[r2SCAN] a-InGaZnO₄, O atom (bonded to 1 In, 1 Ga and 1 Zn; 3.40 Å from the defect) at an O vacancy (charge 0; the missing O was bonded to 1 In, 1 Ga and 2 Zn; nearest metals In at 1.7 Å, Zn at 1.9 Å, Zn at 2.1 Å, Ga at 2.6 Å and In at 3.3 Å) (remark: not checked against measurements; a learned potential made the glass; with the core hole its sign may differ): initial-state O 1s binding-energy shift (relative to its element's mean in the defect-free film) = -0.46 eV, initial-state O 1s binding-energy shift (relative to the same atom without the defect) = -0.18 eV